In-Ga-Zn oxide (amorphous, 10:1:1 metal atomic ratio), O atom (neighbours In at 2.17 Å (which has 5 O), In at 2.18 Å (7 O), In at 2.23 Å (5 O), In at 2.32 Å (6 O); 2.79 Å from the defect) at an O vacancy holding one H (charge +1; as H on metal; the missing O was bonded to 3 In; nearest metals In at 2.1 Å, In at 2.2 Å, In at 2.3 Å, In at 3.5 Å and In at 3.8 Å) | LAK ΔSCF on r2SCAN geometries (remark: not checked against measurements; a learned potential made the glass; without the cell's charged background, about 0.2 eV higher per unit of positive charge) | core-level O 1s binding-energy shift (relative to its element's mean in the defect-free film): 0.13 eV